## CoRuCu4 (R-3m), at the lattice parameters of CoNiCu4
DFT-PBEsol results
electronic DOS in a window of about ±0.2 eV centered on the Fermi energy: 1.263 states/eV per atom
spin polarisation near the Fermi level: -74.95 %
largest single-site spin moment (m_max): 1.383 μB

## HfTiCN (R3m)
DFT-r2SCAN results
electronic DOS in a window of about ±0.2 eV centered on the Fermi energy: 0.282 states/eV per atom
mean Fermi velocity ⟨v_F⟩: 6.974 10⁵ m/s

## PbHgSSe (Pmm2), at 4.5 GPa
DFT-PBEsol results
electronic DOS in a window of about ±0.2 eV centered on the Fermi energy: 0.219 states/eV per atom
mean Fermi velocity ⟨v_F⟩: 7.913 10⁵ m/s

## WNi (P4/mmm)
LDA+SOC results
electronic DOS in a window of about ±0.2 eV centered on the Fermi energy: 0.920 states/eV per atom
mean Fermi velocity ⟨v_F⟩: 4.010 10⁵ m/s

## Zr2Ga6C (Fm-3m), at the lattice parameters of Ti2Ga6C
DFT (LDA) results
electronic DOS in a window of about ±0.2 eV centered on the Fermi energy: 0.560 states/eV per atom

## tungsten triselenide (WSe3) (Pm-3m)
DFT-PBE results
electronic DOS in a window of about ±0.2 eV centered on the Fermi energy: 0.720 states/eV per atom
mean Fermi velocity ⟨v_F⟩: 5.651 10⁵ m/s

## Sr2TiFeO6 (P4/mmm)
DFT-PBEsol results
electronic DOS in a window of about ±0.2 eV centered on the Fermi energy: 0.181 states/eV per atom
spin polarisation near the Fermi level: -53.36 %
largest single-site spin moment (m_max): 2.510 μB

## NbRu (Cmmm)
DFT-PBE results
electronic DOS in a window of about ±0.2 eV centered on the Fermi energy: 1.208 states/eV per atom
mean Fermi velocity ⟨v_F⟩: 4.477 10⁵ m/s

## ordered Ta0.75Nb0.25C (Pmm2), under uniaxial strain of +1.5% in the [001] direction
DFT (LDA) results
electronic DOS in a window of about ±0.2 eV centered on the Fermi energy: 0.802 states/eV per atom
elastic strain energy: 3.665 meV atom⁻¹
axial stress under uniaxial loading (tensile positive): 6.963 GPa

## Ga3N2Sb (P3m1), +2.25% (0001) biaxial strain, out-of-plane dimension fixed
rev-vdW-DF2 results
remark: doubtful: the k-mesh, or the interpolation on it, may be too coarse
electronic DOS in a window of about ±0.2 eV centered on the Fermi energy: 0.191 states/eV per atom

## PdNi3Ge4 (Pm)
revPBE results
electronic DOS in a window of about ±0.2 eV centered on the Fermi energy: 0.328 states/eV per atom

## TiNbRu2 (P4/mmm), +2% (001) biaxial strain, out-of-plane dimension fixed
DFT-PBE results
electronic DOS in a window of about ±0.2 eV centered on the Fermi energy: 1.022 states/eV per atom
mean Fermi velocity ⟨v_F⟩: 3.076 10⁵ m/s
elastic strain energy: 17.30 meV atom⁻¹
avg. in-plane stress (+ = tension): 8.745 GPa

## CdSnSeTe (Pmm2)
LDA (VWN) results
electronic DOS in a window of about ±0.2 eV centered on the Fermi energy: 0.144 states/eV per atom

## Ta2HfC3 (I4/mmm), at the lattice parameters of Ta2NbC3
DFT (LDA) results
electronic DOS in a window of about ±0.2 eV centered on the Fermi energy: 0.281 states/eV per atom

## MoFe2B4 (Immm), under uniaxial strain of +0.75% in the [001] direction
LDA (VWN) results
electronic DOS in a window of about ±0.2 eV centered on the Fermi energy: 0.576 states/eV per atom
spin polarisation near the Fermi level: -59.15 %
largest single-site spin moment (m_max): 0.676 μB

## NiCuAl2 (P2/m), biaxially strained by -1% in the (001) plane
DFT-r2SCAN results
electronic DOS in a window of about ±0.2 eV centered on the Fermi energy: 0.334 states/eV per atom
mean Fermi velocity ⟨v_F⟩: 7.177 10⁵ m/s

## VWO5 (I4mm)
DFT-PBE results
electronic DOS in a window of about ±0.2 eV centered on the Fermi energy: 0.308 states/eV per atom

## ScTaMgAs (Pmmn), at the lattice parameters of ScTaInAs
DFT-PBEsol results
electronic DOS in a window of about ±0.2 eV centered on the Fermi energy: 0.645 states/eV per atom

## TaS4 (P4/mcc)
DFT-r2SCAN results
electronic DOS in a window of about ±0.2 eV centered on the Fermi energy: 0.198 states/eV per atom
Hill shear modulus: 58.30 GPa
VRH-averaged elastic modulus E: 140.4 GPa
C11: 182.4 GPa
C12: 41.92 GPa
C13: 18.82 GPa

## L10 PdZn (P4/mmm), +1.6% uniaxial strain along [001], other dimensions held
rVV10 results
electronic DOS in a window of about ±0.2 eV centered on the Fermi energy: 0.226 states/eV per atom
mean Fermi velocity ⟨v_F⟩: 11.08 10⁵ m/s
elastic strain energy: 1.715 meV atom⁻¹
axial stress under uniaxial loading (tensile positive): 2.482 GPa

## ordered W0.75Mo0.25C (Amm2), under uniaxial strain of +2.25% in the [100] direction
RPBE results
electronic DOS in a window of about ±0.2 eV centered on the Fermi energy: 0.174 states/eV per atom
elastic strain energy: 9.247 meV atom⁻¹
axial stress under uniaxial loading (tensile positive): 12.33 GPa

## HfNb2VC4 (R3m)
LAK results
electronic DOS in a window of about ±0.2 eV centered on the Fermi energy: 0.385 states/eV per atom

## Mn3Co5 (Im-3m)
DFT-PBE results
electronic DOS in a window of about ±0.2 eV centered on the Fermi energy: 0.991 states/eV per atom
spin polarisation near the Fermi level: 3.22 %
largest single-site spin moment (m_max): 2.935 μB

## rutile niobium dioxide
DFT-PBEsol results
electronic DOS in a window of about ±0.2 eV centered on the Fermi energy: 0.501 states/eV per atom

## Ti3MoN2 (Imm2)
DFT (LDA) results
electronic DOS in a window of about ±0.2 eV centered on the Fermi energy: 0.673 states/eV per atom

## antiperovskite CdCNi3 (Pm-3m)
DFT-PBE results
electronic DOS in a window of about ±0.2 eV centered on the Fermi energy: 0.841 states/eV per atom

## PtPdSi2 (P2_1/m), biaxially strained by -3% in the (001) plane
r²SCAN+rVV10 results
electronic DOS in a window of about ±0.2 eV centered on the Fermi energy: 0.240 states/eV per atom

## Fe5Pt2Ni3 (P4/mmm)
DFT-r2SCAN results
electronic DOS in a window of about ±0.2 eV centered on the Fermi energy: 0.635 states/eV per atom
spin polarisation near the Fermi level: -54.42 %
largest single-site spin moment (m_max): 3.076 μB

## CrNbS4 (Cmmm)
DFT-r2SCAN results
electronic DOS in a window of about ±0.2 eV centered on the Fermi energy: 0.344 states/eV per atom
spin polarisation near the Fermi level: 59.20 %
largest single-site spin moment (m_max): 2.685 μB

## Ge3C (P-4m2)
RPBE results
electronic DOS in a window of about ±0.2 eV centered on the Fermi energy: 0.106 states/eV per atom

## selenium (Se) (C2/m), at 0.5 GPa
DFT-PBE results
remark: doubtful
electronic DOS in a window of about ±0.2 eV centered on the Fermi energy: 0.189 states/eV per atom

## A15 Nb3Sn (Pm-3n)
rSCAN results
electronic DOS in a window of about ±0.2 eV centered on the Fermi energy: 1.350 states/eV per atom